Simulation summary

DFT (PBEsol) run on MnCu2Ag2ZnAl2 (space group P4/mmm), 2 + 2 superlattice finished: E_form = -0.07 eV/atom
hybrid DFT (HSE06) run on Ba2La2Cu2Se3S3 (space group No. 2), 2/2 SL finished: ⟨dNN⟩ for Se = 2.662 Å
DFT-LDA run on TiNbIr2SiGe (space group No. 156), 1/1 SL (remark: doubtful: the cells may differ in a second way, such as a distortion that only some of them made, so their differences needn't come from the stated change) finished: average DOS within approximately ±0.4 eV of the Fermi level = 0.472 states/eV per atom
PET-OMat-S (machine-learned potential) run on ZrTiTaVN2 (space group No. 25), 1/1 SL finished: V/N = 13.0 Å³/atom
DFT (r2SCAN) run on Zn2VSe2S2 (space group P-4), 2 + 2 superlattice finished: V/N = 22.6 Å³/atom
DFT-LDA run on PbZnSe2, sheet, double layer, 180° relative rotation, Se facing a hollow of the other layer finished: average DOS within approximately ±0.2 eV of the Fermi level = 0.384 states/eV per atom
DFT (PBEsol) run on Ir2Ni4Al2C (space group No. 123) finished: average DOS within approximately ±0.4 eV of the Fermi level = 0.398 states/eV per atom
MS-PBEl run on CaNiPdGeSi (space group No. 129), 1/1 SL finished: average DOS within approximately ±0.4 eV of the Fermi level = 0.502 states/eV per atom
DFT-LDA run on TaCoNiAl (space group No. 216), 1/1 SL finished: speed of sound (shear waves, polycrystal) = 2.178 km s⁻¹, ΘD (elastic) = 315.9 K
r2SCAN+SOC run on Y4Ru2Zn2BC (space group P4/mmm), 1 + 1 superlattice finished: calculated electronic band gap = 0.00 eV
DFT (PBEsol) run on Pb3SeSI2 (space group No. 10), 2/2 SL finished: E_form = -0.64 eV/atom
EV93 run on Li2MnBr2Cl2 (space group Cmmm), 1 + 1 superlattice (remark: doubtful) finished: orientationally averaged effective hole mass (harmonic average) = 1.919 m₀
DFT (r2SCAN) run on HoOH (space group F-43m) finished: magnetization M = 1.33 μB per atom
PET-OMat-S (machine-learned potential) run on SrMg2Ge2 (space group No. 139) finished: elastic constant C44 = 30.07 GPa, maximum zone-centre vibrational frequency of the computational cell = 259.2 cm^-1, νH = 0.233, vL (polycrystal) = 4.550 km s⁻¹, speed of sound (shear waves, polycrystal) = 2.684 km s⁻¹, ΘD (elastic) = 307.9 K
SG4 run on Cu4SnGeS2Te4 (space group No. 25), 1/1 SL (remark: doubtful: it includes the strain energy of another functional's geometry) finished: E_form = -0.11 eV/atom
PET-OMat-S (machine-learned potential) run on LaYRh2In4 (space group No. 38), 1/1 SL finished: incompressibility = 81 GPa
WC run on PtSn4-type IrSn4 finished: average DOS within approximately ±0.4 eV of the Fermi level = 0.374 states/eV per atom
DFT (r2SCAN) run on HfTiTe3 (space group No. 11) finished: calculated electronic band gap = 0.00 eV
WC run on Ta2V2GeSi (space group P4mm) finished: average DOS within approximately ±0.4 eV of the Fermi level = 0.574 states/eV per atom
hybrid DFT (HSE06) run on TiS2 (space group I-42d) finished: calculated electronic band gap = 2.27 eV; vs experiment: TiS2 (C6 (CdI2 type), P-3m1): optical gap 0.7 eV (298 K, near-stoichiometric, slightly Ti-rich)
rev-vdW-DF2 run on LaFI2, sheet, parallel-stacked bilayer, I on top of La finished: VBM depth below vacuum = 6.57 eV
DFT (PBEsol) run on MnFe3Co3Pt (space group No. 6), 2/2 SL finished: magnetization M = 2.04 μB per atom
G0W0+BSE run on Na4SiGeO6 (space group Cm), 2 + 2 superlattice finished: binding energy of the lowest Q = 0 exciton = 1.089 eV, n(589 nm) with excitonic effects = 1.583
DFT (r2SCAN) run on Nb2Ru4TiAl (space group No. 123), 2/2 SL finished: V/N = 14.8 Å³/atom
DFT (r2SCAN) run on YGe2 (space group C2/m) finished: average distance from Ge to its 3 nearest neighbors = 2.537 Å
hybrid DFT (HSE06) run on MgHfZr (space group P21/m), 2 + 2 superlattice finished: average DOS within approximately ±0.4 eV of the Fermi level = 0.437 states/eV per atom
DFT (PBEsol) run on TaWCo8Cu2 (space group No. 115), 1/1 SL finished: E_form = -0.01 eV/atom
PET-MAD-S 1.6 (machine-learned potential) run on BaSr3In4As2P2 (space group No. 107), 1/1 SL finished: elastic constant C44 = 13.87 GPa, maximum zone-centre vibrational frequency of the computational cell = 301.5 cm^-1, νH = 0.261, vL (polycrystal) = 3.580 km s⁻¹, speed of sound (shear waves, polycrystal) = 2.037 km s⁻¹, ΘD (elastic) = 214.4 K
TM run on NbIrSi (space group No. 62) (remark: doubtful: it includes the strain energy of another functional's geometry) finished: E_form = -0.97 eV/atom
DFT (r2SCAN) run on Cs2LaReN4 (space group No. 82) finished: E_form = -0.77 eV/atom
PBEsol+DMFT run on Hf4Co2NiPt (space group Pm), 1 + 1 superlattice finished: calculated electronic band gap = 0.00 eV
PET-MAD-S 1.6 (machine-learned potential) run on Ti2Si (space group P4/nmm) finished: G_VRH = 56.16 GPa, E_Hill = 146.3 GPa, elastic constant C11 = 155.2 GPa, elastic constant C12 = 115.3 GPa, elastic constant C13 = 78.79 GPa, elastic constant C33 = 269.7 GPa